Computed values

crystal & symmetry & case & theory & remark & result & measured \\
\hline
Li$_2$NiW$_2$O$_8$ & P$\bar{1}$, no. 2 & neutral O vacancy (next to 2 Li, 1 Ni and 1 W), 26 atoms per supercell, pure elements as reference & DFT (PBE) & - & defect formation energy 4.59 eV & - \\
MoWSe$_4$ & C2/m, no. 12 & freestanding sheet, 1-layer-thick film & PBE+D3(BJ) & - & ⟨d$_{NN}$⟩ 2.532 Å; z$_{max}$ − z$_{min}$ of the atomic positions 3.360 Å; a-axis length 3.285 Å; unit-cell parameter b 5.690 Å & - \\
β-cristobalite SiO2 & I-42d & neutral O vacancy, 24-atom cell, O-rich & WC & doubtful: it includes the strain energy of another functional's geometry & defect formation energy 4.96 eV & - \\
Pb$_5$SSe$_2$Te$_2$(11$\bar{2}$0) slab & R3m, no. 160 & thickness t = 6.6 Å & PET-MAD-S 1.6 (machine-learned potential) & - & surface formation energy 0.48 J/m^2 & - \\
SnGe3Te4 & Cm & (010) surface, 8.4 Å film & DFT (PBEsol) & - & ionization potential (IP) 4.54 eV & - \\
InGaO$_3$ & R$\bar{3}$, no. 148 & - & DFT-LDA & - & computed lowest direct bandgap 2.080 eV & InGaO3 (β-Ga2O3 type, C2/m): band gap 3.3 eV (approximate) \\
KO3Br & R3m & (11-20) surface, 18.1 Å film & r2SCAN meta-GGA & - & electron affinity (EA) 2.14 eV & - \\
AlInCO & P3m1, no. 156 & - & DFT (PBE) & - & computed bandgap 0.00 eV & - \\
TaC (tantalum(IV) carbide) & - & (110)-oriented slab, thickness ~8 Å, W replacing the outermost Ta atoms & rSCAN & - & N(E) within ~0.2 eV of E$_F$ 0.529 states/eV per atom & - \\
Ge$_3$Sb$_6$Se$_2$STe$_9$ & - & freestanding sheet & PET-OMat-S (machine-learned potential) & doubtful: the cell and its end members may not have kept one structure & mixing enthalpy ΔH$_{mix}$ with respect to GeSb$_2$SeTe$_3$ and GeSb$_2$STe$_3$ in the same 2D structure 1.614 meV per atom & - \\
In$_2$Ga$_2$As$_3$Sb & Pmm2, no. 25 & - & DFT (PBEsol) & - & a-axis length 4.241 Å; unit-cell parameter b 8.454 Å; c-axis length 5.997 Å; mass density 5.527 g/cm³; ⟨d$_{NN}$⟩ 2.548 Å; average distance between Ga and its 4 nearest neighbours 2.536 Å & - \\
Ga$_3$Te$_2$S & - & freestanding sheet & revPBE & - & electron affinity (EA) 3.38 eV & - \\
Na$_5$Li$_3$O$_4$ & P$\bar{4}$3m, no. 215 & - & PBEsol+D3(BJ) & doubtful: the cell and its end members may not have kept one structure & formation energy referenced to the Fm$\bar{3}$m phases of Li$_2$O and Na$_2$O 108.8 meV per atom & - \\
CsCl-type ScAg(110) slab & - & thickness t = 7.3 Å & DFT (PBEsol) & - & N(E) within ~0.2 eV of E$_F$ 1.240 states/eV per atom & - \\
Ta2AsP & Imm2 & (010) surface, 5.0 Å film & DFT-LDA & - & vacuum work function 4.75 eV & - \\
MgSc$_2$Ga$_2$(100) slab & P4/mbm, no. 127 & thickness t = 7.2 Å & MACE-MPA-0 (machine-learned potential) & - & surface formation energy 1.42 J/m^2 & - \\
SrScSi$_4$(100) slab & I$\bar{4}$m2, no. 119 & thickness t = 8.4 Å & r²SCAN+rVV10 & doubtful: it includes the strain energy of another functional's geometry & surface formation energy 0.90 J/m^2 & - \\
InGaSeTe & - & freestanding sheet & DFT (PBE) & doubtful & ionization potential (IP) 5.83 eV & - \\
tetragonal potassium chloroaurate (KAuCl4) & I4/mcm & - & DFT-LDA & without LO-TO splitting & top zone-centre optical mode 352 1/cm & - \\
ScSnSe2I & I-4m2 & - & DFT (PBE) & - & computed lowest direct bandgap 0.691 eV & - \\
NbSiAs & P4/nmm & (100) surface, 10.5 Å film & PET-MAD-S 1.6 (machine-learned potential) & - & surface formation energy 2.00 J/m^2 & - \\
InAl$_2$N$_3$(110) slab & Cmc2$_1$, no. 36 & thickness t = 14.7 Å & DFT (PBE) & - & computed lowest direct bandgap 1.639 eV & - \\
MgZn$_2$O$_3$ & P6$_3$mc, no. 186 & neutral Zn-on-Mg antisite, 48 atoms per supercell, pure elements as reference & PET-OMat-S+D3(BJ) (machine-learned potential) & - & defect formation energy 2.52 eV & - \\
SbAsI$_6$ & R3, no. 146 & - & TASK & - & hole effective mass m$_h$* harmonically averaged over directions 1.066 m_0 & - \\
Sc$_3$InAlN$_5$(010) slab & Imm2, no. 44 & thickness t = 6.7 Å & DFT (PBEsol) & - & computed bandgap 0.88 eV & - \\
FePt$_2$Ni(110) slab & Pmmm, no. 47 & thickness t = 8.6 Å & DFT (PBE) & doubtful: it includes the strain energy of another functional's geometry & surface formation energy 1.64 J/m^2 & - \\
CuNiTe$_2$(10$\bar{1}$0) slab & P$\bar{3}$m1, no. 164 & thickness t = 7.2 Å & DFT (PBE) & - & surface formation energy 0.37 J/m^2 & - \\
beta-mercury(II) sulfide(110) slab & F$\bar{4}$3m, no. 216 & thickness t = 22.9 Å & HSE06 hybrid DFT & - & electron affinity (EA) 5.22 eV & - \\
MgPb$_3$I$_8$ & P2/m, no. 10 & - & PBEsol+D3 & - & hole effective mass m$_h$* harmonically averaged over directions 1.040 m_0 & - \\
PbSi5C6 & P31m & (10-10) surface, 4.8 Å film & HSE06@PBE & - & computed bandgap 0.84 eV & - \\
FeB-type TiSi & Pnma & (100) surface, 16.3 Å film & r²SCAN+rVV10 & - & vacuum work function 2.95 eV & - \\
SnPtS4 & C2/m & sheet, 3 layers & HSE06 hybrid DFT & - & ionization potential (IP) 6.63 eV & - \\